First-principles data

amorphous SiO2 with 4.1 OH per nm², reaction [C4H9O3P]H* + Hf(MeCp)2Me(OMe) → [C4H9O3P]Hf(MeCp)2(OMe)* + CH4 (Hf(MeCp)2Me(OMe) = methoxo(methyl)bis(methylcyclopentadienyl)hafnium) at a full inhibitor layer of butylphosphonic acid (bound by BuPO3H2 + OH* → PC4H10O3* + H2O; 3.4 per nm²), 1.45 nm² cell, gas at 10 Pa by transition-state theory on HSE06-D3(BJ)//r2SCAN+rVV10 (remark: not checked against measurements; from a constrained structure, not a true saddle; one patch of a glass that a learned potential made; the slab has a lower form; the top may be a constrained point on the way into the layer; with estimated vibrations) -> Arrhenius activation energy of the reaction from the adsorbed state (250 °C) 1.53 eV, log10 of the rate constant of the reaction from the adsorbed state in s⁻¹ (250 °C) -3.6, log10 of the reaction probability per collision (250 °C) -14.4
amorphous Si3N4 with 4.3 NH2 and 4.3 NH per nm², reaction N-H* + MoO2Br2 → N-MoO2Br* + HBr at a full inhibitor layer of acetic acid (bound by AcOH + NH2* → C2H3O2* + NH3; 4.3 per nm²), less one molecule per cell,, 1.16 nm² cell, gas at 10 Pa by transition-state theory on rev-vdW-DF2//r2SCAN+rVV10 (remark: not checked against measurements; its edge-sharing tetrahedra may be unusually reactive; one patch of a glass that a learned potential made; the slab has a lower form; with estimated vibrations) -> Arrhenius activation energy of the reaction from the adsorbed state (400 °C) 1.24 eV, log10 of the rate constant of the reaction from the adsorbed state in s⁻¹ (400 °C) 3.9, log10 of the reverse rate constant in s⁻¹ (400 °C) 11.5, log10 of the reaction probability per collision (400 °C) -5.9